Simulation summary

According to RPBE, the Σ5 (790)/(11 -3 0)[001] asymmetric tilt grain boundary in bcc Ta (remark: not checked against measurements) has a work of separation of 3.30 J/m². At the DFT (PBEsol) level, a pair of cubic L1_2 Al3Sc(111) leads joined through 3.5 × 10¹⁴ atoms cm⁻² of oxygen (bottom-to-top order, close-packed directions parallel, both leads aligned) (remark: the same calculation in r2SCAN missed its lab check; an idealized interface) shows a work of separation (at the weakest cut) of 2.11 J/m². According to r2SCAN meta-GGA, the Σ9 (221)[1-10] symmetric tilt grain boundary in bcc Nb (remark: not checked against measurements) has a work of separation of 3.67 J/m². At the DFT (PBEsol) level, the Σ19 (331)[1-10] symmetric tilt grain boundary in rock-salt MgO (remark: not checked against measurements) shows a work of separation of 2.15 J/m². According to RPBE, the Si-terminated fluorite CoSi2(111) / 14.7 O atoms per nm² / Si-terminated fluorite CoSi2(111) junction (listed from the bottom up, close-packed rows parallel, the two leads twinned) (remark: the same calculation in r2SCAN missed its lab check; an idealized interface; the parted faces rebuild) has a work of separation (at the weakest cut) of 0.73 J/m². According to r2SCAN meta-GGA, the (41-53) twin interface in WC with the WC-type structure (remark: not checked against measurements) has a work of separation of 4.46 J/m². According to r2SCAN meta-GGA, the Σ3 (112)[1-10] symmetric tilt grain boundary in CsCl-type NiAl (remark: not checked against measurements) has a work of separation of 3.90 J/m². At the DFT (PBEsol) level, the fcc Cu(001)/O/fcc Cu(001) junction with 7 O atoms per nm² (stacking from bottom to top, close-packed rows parallel) (remark: the same calculation in r2SCAN missed its lab check; an idealized interface; the parted faces rebuild) shows a work of separation (at the weakest cut) of 1.60 J/m². At the r2SCAN meta-GGA level, the (10-13)[1-210] symmetric tilt grain boundary in hcp Zr (remark: not checked against measurements; r2SCAN puts another bulk phase lower; the work of separation may be too high) shows a work of separation of 3.41 J/m². According to r2SCAN meta-GGA, (10-13)[1-210] STGB in hcp Hf (remark: not checked against measurements) has a work of separation of 3.75 J/m². At the DFT (PBEsol) level, the symmetric Σ25 (430) [001] tilt grain boundary of FCC Ag (remark: not checked against measurements; may depend on the cell's size) shows a work of separation of 1.98 J/m². At the r2SCAN meta-GGA level, the Σ73 (981)[-111] symmetric tilt grain boundary in bcc Mo (remark: not checked against measurements) shows a work of separation of 4.78 J/m². According to RPBE, the coincidence interface of NiAl(110) with N-terminated wurtzite AlN(000-1) (8:11 heterointerface supercell, azimuthal angle 12.4°, misfit strain of 3.7% and -2.7% accommodated in AlN) (remark: the same calculation in r2SCAN missed its lab check; an idealized interface; the partner is strained, as a thick film wouldn't be; a lower structure may exist) has a work of separation (each face keeping its interfacial atoms) of 3.23 J/m². At the DFT (PBEsol) level, the Σ13 (31-40)[0001] symmetric tilt grain boundary in hcp Ti (remark: not checked against measurements; a lower structure may exist; the work of separation may be too high; may not be converged; the boundary is a wide layer; the boundary was relaxed in a higher electronic state) shows a work of separation of 4.20 J/m². According to r2SCAN meta-GGA, the Σ19 (532)[-111] symmetric tilt grain boundary in CsCl-type IrAl (remark: not checked against measurements; may depend on the cell's size) has a work of separation of 3.47 J/m². At the HSE06 hybrid DFT level, the Σ83 (735)[11-2] symmetric tilt grain boundary in diamond-cubic Ge (remark: not checked against measurements; may depend on the cell's size) shows a work of separation of 1.57 J/m². At the r2SCAN meta-GGA level, the Σ3 (11 11 -1)/(115)[1-10] asymmetric tilt grain boundary in fcc Al (remark: not checked against measurements) shows a work of separation of 1.85 J/m². According to r2SCAN meta-GGA, (30-32)[1-210] STGB in hcp Re (remark: not checked against measurements) has a work of separation of 5.68 J/m². According to DFT (PBEsol), the bcc W(110)/O/bcc W(110) junction with 28.2 O atoms per nm² (stacking from bottom to top, close-packed rows parallel) (remark: the same calculation in r2SCAN missed its lab check; an idealized interface; a small or negative work is unsure; a lower structure may exist) has a work of separation (at the weakest cut) of 0.00 J/m². According to RPBE, the Σ5 (001) twist grain boundary in rock-salt ZrN (remark: not checked against measurements; the cut leaves faces that lie above the crystal's plain ones) has a work of separation of 0.99 J/m². At the RPBE level, the Σ9 (221)[1-10] symmetric tilt grain boundary in CsCl-type RuAl (remark: not checked against measurements) shows a work of separation of 3.46 J/m². According to r2SCAN meta-GGA, the (111)[1-10] symmetric tilt grain boundary in C11b MoSi2 (remark: not checked against measurements) has a work of separation of 2.98 J/m². At the HSE06 hybrid DFT level, the Σ77 (8-23)[11-2] symmetric tilt grain boundary in diamond-cubic Si (remark: not checked against measurements) shows a work of separation of 2.30 J/m². At the r2SCAN meta-GGA level, the fcc Ir(111)/C/fcc Ir(111) junction with 3.5 C atoms per nm² (bottom-to-top order, close-packed directions parallel, both leads aligned) (remark: this method missed its lab check; an idealized interface) shows a work of separation (at the weakest cut) of 4.46 J/m². According to r2SCAN meta-GGA, the Σ59(553)[1-10] symmetrical tilt boundary in an fcc Au bicrystal (remark: not checked against measurements) has a work of separation of 1.50 J/m². At the RPBE level, the Σ3 (112)[1-10] symmetric tilt grain boundary in bcc Fe (remark: not checked against measurements) shows a work of separation of 4.27 J/m². According to RPBE, the twin boundary on (43-74) in WC-type TaN (remark: not checked against measurements; a lower structure may exist) has a work of separation of 3.09 J/m². At the RPBE level, the Σ7 (41-50) twin boundary in WC-type MoP (remark: not checked against measurements) shows a work of separation of 3.23 J/m². According to DFT (PBEsol), the Al-terminated θ-CuAl2(110)/O/Al2-terminated θ-CuAl2(110) junction with 8.2 O atoms/nm² (stacking from bottom to top, close-packed rows parallel) (remark: the same calculation in r2SCAN missed its lab check; an idealized interface; the parted faces rebuild) has a work of separation (at the weakest cut) of 1.98 J/m². According to RPBE, the Σ59 (7-13)[11-2] symmetric tilt grain boundary in fluorite NiSi2 (remark: not checked against measurements) has a work of separation of 1.35 J/m². According to r2SCAN meta-GGA, the (103)[010] symmetric tilt grain boundary in WSi2 with the C11b structure (remark: not checked against measurements) has a work of separation of 4.23 J/m². According to r2SCAN meta-GGA, the (301)[010] symmetric tilt grain boundary in rutile SnO2 (remark: not checked against measurements) has a work of separation of 3.07 J/m².